DFT results

## barium calcium carbonate [R3̄]
DFT-PBEsol results
crystal density: 3.52 g cm⁻³
measured: BaCa(CO3)2 (phase not stated): density = 3.65 g/cm³

## α-BeH2 [Ibam]
DFT-r2SCAN results
crystal density: 0.78 g cm⁻³
E_compound − E_competing phases: -90 meV/atom
cohesive energy: 2.91 eV atom⁻¹
measured: BeH2 (amorphous): density = 0.65 g/cm³ (298 K)

## PbYBiSe4 [P2/m]
DFT-r2SCAN results
crystal density: 6.37 g cm⁻³
E_compound − E_competing phases: 36 meV/atom
cohesive energy: 3.86 eV atom⁻¹

## K₂TaO₂(PO₄) [Pnma]
r2SCAN+rVV10 results
crystal density: 4.27 g cm⁻³
E_compound − E_competing phases: 33 meV/atom
cohesive energy: 5.81 eV atom⁻¹

## cadmium diarsenide [I4₁22]
r2SCAN+rVV10 results
crystal density: 5.83 g cm⁻³
cohesive energy: 2.62 eV atom⁻¹
measured: density = 5.64 g/cm³ (tetragonal)

## LaPdSb [P6₃mc]
r2SCAN+rVV10 results
crystal density: 8.09 g cm⁻³
E_compound − E_competing phases: -96 meV/atom
cohesive energy: 5.09 eV atom⁻¹
density of states at the Fermi level: 0.13 per eV per atom

## Ta₂Ni₂H₃ [Pmc2₁]
DFT-r2SCAN results
crystal density: 12.36 g cm⁻³
E_compound − E_competing phases: 55 meV/atom
cohesive energy: 4.77 eV atom⁻¹
density of states at the Fermi level: 0.37 per eV per atom

## NaTaSeS [P3m1]
DFT-r2SCAN results
crystal density: 6.88 g cm⁻³
E_compound − E_competing phases: 35 meV/atom
cohesive energy: 4.83 eV atom⁻¹